{"formula": "sapphire (Al2O3)", "case": "pair made of a Hf atom occupying an Al lattice site and a C atom occupying an Al lattice site (Hf_Al–C_Al), charge +1, spin 1/2, about C3 symmetry, nucleus: O with 2 Al at 1.77 to 1.80 Å and 1 Hf at 1.99 Å, 2.65 Å from the atom with the most spin, mean of 3 alike", "xc": "PBEsol on HSE06 geometries", "remark": "this charge is never the stable one", "isotropic hyperfine interaction with the oxygen-17 nucleus [MHz]": -5.81, "¹⁷O dipolar hyperfine coupling T (A∥ = a_iso + 2T) [MHz]": -3.29, "C_Q(¹⁷O) [MHz]": -2.80, "atomic spin population (Voronoi partitioning) [electrons]": 0.023}
{"formula": "monoclinic HfO2", "sg": "P2_1/c, #14", "case": "pair made of a Zr atom occupying a Hf lattice site and a Mg atom occupying a Hf lattice site (Zr_Hf–Mg_Hf), charge -1, spin 1/2, about C1 symmetry, nucleus: O with 3 Hf at 2.04 to 2.18 Å, 2.71 Å from the atom with the most spin", "xc": "PBEsol on HSE06 geometries", "remark": "this charge is never the stable one", "isotropic hyperfine interaction with the oxygen-17 nucleus [MHz]": -7.45, "¹⁷O dipolar hyperfine coupling T (A∥ = a_iso + 2T) [MHz]": -11.7, "atomic spin population (Voronoi partitioning) [electrons]": 0.074}
{"formula": "baddeleyite (ZrO2)", "case": "pair made of an O monovacancy and a Sr atom occupying a Zr lattice site (V_O–Sr_Zr), charge +1, spin 1/2, on the O site with 3 Zr at a mean 2.09 Å, about C1 symmetry, nucleus: O with 3 Zr at 2.17 to 2.34 Å and 1 O at 2.24 Å, with the most spin", "xc": "r2SCAN on HSE06 geometries", "remark": "this charge is never the stable one; in a test radical the isotropic part was over 25% off the all-electron value", "isotropic hyperfine interaction with the oxygen-17 nucleus [MHz]": -82.3, "¹⁷O dipolar hyperfine coupling T (A∥ = a_iso + 2T) [MHz]": -103}
{"formula": "cubic Y2O3", "sg": "Ia-3", "case": "Ca on Y's site next to Hf on Y's site, charge +1, spin 1/2, on the Y site with 6 O at a mean 2.28 Å and the Y site with 6 O at a mean 2.28 Å, about C1 symmetry, nucleus: O with 3 Y at 2.30 to 2.53 Å and 1 Ca at 2.51 Å, with the most spin", "xc": "r2SCAN on HSE06 geometries", "remark": "in a test radical the isotropic part was over 25% off the all-electron value", "isotropic hyperfine interaction with the oxygen-17 nucleus [MHz]": -69.8, "¹⁷O dipolar hyperfine coupling T (A∥ = a_iso + 2T) [MHz]": -94.7}
{"formula": "HfZrO4", "sg": "Pc, #7", "case": "pair made of a Si atom occupying a Hf lattice site and an Al atom occupying a Zr lattice site (Si_Hf–Al_Zr), polar orthorhombic phase, Hf and Zr in alternate (001) planes, charge 0, spin 1/2, about C1 symmetry, nucleus: O with 1 Si at 1.86 Å, 1 Hf at 2.10 Å and 1 Zr at 2.25 Å, 2.23 Å from the atom with the most spin", "xc": "HSE06", "remark": "a lower, rearranged state exists", "isotropic hyperfine interaction with the oxygen-17 nucleus [MHz]": -49.5, "¹⁷O dipolar hyperfine coupling T (A∥ = a_iso + 2T) [MHz]": -39.6, "C_Q(¹⁷O) [MHz]": -3.06, "quadrupolar asymmetry parameter η_Q": 0.54, "atomic spin population (Voronoi partitioning) [electrons]": 0.233, "N_s↑ − N_s↓ in the atom's PAW sphere [electrons]": 0.008}
{"formula": "MgO", "sg": "Fm-3m, #225", "case": "Hg atom occupying a Mg lattice site (Hg_Mg), charge +1, spin 1/2, about D4h symmetry, nucleus: O with 5 Mg at 1.99 to 2.12 Å and 1 Hg at 2.29 Å, 2.29 Å from the atom with the most spin, mean of 2 alike", "xc": "DD-PBE0 on HSE06 geometries", "isotropic hyperfine interaction with the oxygen-17 nucleus [MHz]": 13.6, "¹⁷O dipolar hyperfine coupling T (A∥ = a_iso + 2T) [MHz]": 2.40, "C_Q(¹⁷O) [MHz]": -1.00, "atomic spin population (Voronoi partitioning) [electrons]": -0.020}